Calculated properties

Calculations on tetragonal As2 Co2 Cs1 (#139) (compare: mixture) with PBE against the same mixture yield a PBE decomposition energy Ed (compound minus competing-phase mixture) of -109 meV atom⁻¹.
With PBE against the same mixture, we obtain for orthorhombic B6 Co2 Lu1 (#71) (compare: mixture) a PBE decomposition energy Ed (compound minus competing-phase mixture) of 48 meV atom⁻¹.
Calculations on tetragonal O4 Rb1 Sc1 Si1 (#82) (compare: mixture) with PBE against the same mixture yield a PBE decomposition energy Ed (compound minus competing-phase mixture) of -24 meV atom⁻¹.
With PBE against the same mixture, we obtain for triclinic Cu3 Mo1 O6 (#1) (compare: mixture) a PBE decomposition energy Ed (compound minus competing-phase mixture) of 94 meV atom⁻¹.